{"compound": "AlAs", "space_group": "F-43m", "system": "in uniaxial strain normal to (100), lateral lattice held", "method": "DFT-r2SCAN", "remark": "on a coarse k-mesh that may miss the band edges", "bandgap at the r2SCAN peak stress [eV]": 0.00}
{"compound": "cubic gallium antimonide (GaSb)", "space_group": "F4̄3m", "system": "(111)[112̄] shear at a constant hydrostatic pressure of 4 GPa, other stress components relaxed, stress and strain relative to the hydrostatic state", "method": "HSE06 on r2SCAN geometries", "remark": "on a coarse k-mesh that may miss the band edges", "bandgap at the r2SCAN peak stress [eV]": 0.00}
{"compound": "monoclinic zirconium oxide (ZrO₂)", "space_group": "P2₁/c", "system": "monoclinic baddeleyite phase, a < b < c, β = 99°, [010] tension, all other stress components relaxed", "method": "DFT-r2SCAN", "remark": "on a coarse k-mesh that may miss the band edges", "bandgap at the r2SCAN peak stress [eV]": 3.82}
{"compound": "tetragonal tin oxide (SnO₂)", "space_group": "P4₂/mnm", "system": "rutile type, shear system (010)[001], other stress components held at zero", "method": "DFT-r2SCAN", "remark": "on a k-mesh that may miss the band edges", "theoretical band gap at 17.5% shear strain [eV]": 1.56, "theoretical band gap at 21% shear strain [eV]": 1.56, "theoretical band gap at 24.5% shear strain [eV]": 1.56, "theoretical band gap at 28% shear strain [eV]": 1.56, "theoretical band gap at 31.5% shear strain [eV]": 1.54, "theoretical band gap at 35% shear strain [eV]": 1.51}
{"compound": "Si", "space_group": "Fd3̄m", "system": "periodically ordered alloy containing 1 Te_Si per 16 Si lattice sites, cell formula Si₁₅Te, SG R3m, charge 0, shear plane (111), shear direction [112̄], other σij = 0", "method": "DFT-r2SCAN", "remark": "the structure may change to another form before the highest stress; the cell distorts with no load, and only one orientation of that was followed; a metastable form, as the cell has a lower one with no load; on a k-mesh that may miss the band edges", "theoretical band gap at 10.5% shear strain (highest occupied to lowest unoccupied level, zero if the dopant adds carriers) [eV]": 0.00, "theoretical band gap at 14% shear strain (highest occupied to lowest unoccupied level, zero if the dopant adds carriers) [eV]": 0.00, "theoretical band gap at 17.5% shear strain (highest occupied to lowest unoccupied level, zero if the dopant adds carriers) [eV]": 0.00, "theoretical band gap at 21% shear strain (highest occupied to lowest unoccupied level, zero if the dopant adds carriers) [eV]": 0.00, "theoretical band gap at 24.5% shear strain (highest occupied to lowest unoccupied level, zero if the dopant adds carriers) [eV]": 0.00, "theoretical band gap at 28% shear strain (highest occupied to lowest unoccupied level, zero if the dopant adds carriers) [eV]": 0.00}
{"compound": "tetragonal barium titanium oxide (BaTiO₃)", "space_group": "P4mm", "system": "mode I cleavage on (100), tetragonal perovskite, Ti-O-terminated and Ba-O-terminated halves, interplanar spacing 1.99 Å at the cut", "method": "DFT-r2SCAN", "remark": "in r2SCAN the structure is unstable, or nearly so, even before it's strained; on a k-mesh that may miss the band edges", "theoretical Eg (rigid opening δ = 0.15 Å) [eV]": 2.17, "theoretical Eg (rigid opening δ = 0.3 Å) [eV]": 2.08, "theoretical Eg (rigid opening δ = 0.45 Å) [eV]": 1.97, "theoretical Eg (rigid opening δ = 0.6 Å) [eV]": 1.88, "theoretical Eg (rigid opening δ = 0.8 Å) [eV]": 1.76, "theoretical Eg (rigid opening δ = 1.05 Å) [eV]": 1.66}
{"compound": "orthorhombic hafnium oxide (HfO₂)", "space_group": "Pca2₁", "system": "mode I cleavage on (010), polar orthorhombic structure, axes b < c < a, cut between atomic planes 0.71 Å apart, with O outermost on both sides", "method": "DFT-r2SCAN", "remark": "on a k-mesh that may miss the band edges", "theoretical Eg (rigid opening δ = 1.4 Å) [eV]": 3.64, "theoretical Eg (rigid opening δ = 1.9 Å) [eV]": 3.38, "theoretical Eg (rigid opening δ = 2.6 Å) [eV]": 3.17, "theoretical Eg (rigid opening δ = 3.6 Å) [eV]": 3.14}
{"compound": "CdTe", "space_group": "F-43m", "system": "in biaxial tension in (111), equal strains in the plane, free along its normal", "method": "HSE06 on r2SCAN geometries", "remark": "past the first instability in r2SCAN; on a coarse k-mesh that may miss the band edges", "bandgap at the r2SCAN peak stress [eV]": 1.07}
{"compound": "cubic lithium fluoride (LiF)", "space_group": "Fm3̄m", "system": "tensile axis ∥ [110], all other σij = 0", "method": "HSE06 on r2SCAN geometries", "remark": "past the first instability in r2SCAN; on a coarse k-mesh that may miss the band edges", "bandgap at the r2SCAN peak stress [eV]": 9.54}
{"compound": "CuI", "space_group": "F-43m", "system": "in tension along [100], other stresses relaxed", "method": "DFT-r2SCAN", "remark": "on a k-mesh that may miss the band edges", "theoretical E_gap (tensile strain = 0%) [eV]": 1.68, "theoretical E_gap (tensile strain = 1%) [eV]": 1.66, "theoretical E_gap (tensile strain = 2.5%) [eV]": 1.64, "theoretical E_gap (tensile strain = 5%) [eV]": 1.60, "theoretical E_gap (tensile strain = 7.5%) [eV]": 1.56, "theoretical E_gap (tensile strain = 10%) [eV]": 1.51}
{"compound": "hexagonal aluminum nitride (AlN)", "space_group": "P6₃mc", "system": "mode I cleavage on (0001), wurtzite, asymmetric cut between planes 1.90 Å apart, Al outermost on one half, N on the other", "method": "DFT-r2SCAN", "remark": "on a k-mesh that may miss the band edges", "theoretical Eg (rigid opening δ = 0.15 Å) [eV]": 4.81, "theoretical Eg (rigid opening δ = 0.3 Å) [eV]": 4.26, "theoretical Eg (rigid opening δ = 0.45 Å) [eV]": 3.63, "theoretical Eg (rigid opening δ = 0.6 Å) [eV]": 2.98, "theoretical Eg (rigid opening δ = 0.8 Å) [eV]": 2.17, "theoretical Eg (rigid opening δ = 1.05 Å) [eV]": 1.31}